We ran PBEsol on rescaled r2SCAN geometries on the Al-S complex formed by replacing two Cu atoms with one Al and one S in copper (Fm-3m, No. 225) (108-site cell, d_pair = 3.72 Å, site-to-site distance 3.57 Å, 4 host neighbors in common) (remark: the same calculation in r2SCAN missed its lab check on indium's pairs in Cu and Ag) and found that its binding energy of the complex (positive if association is favoured) is -0.024 eV.